PbCdTe2 (space group R-3m), (11-20) surface, 6.6 Å film by PBEsol -> electron affinity 4.57 eV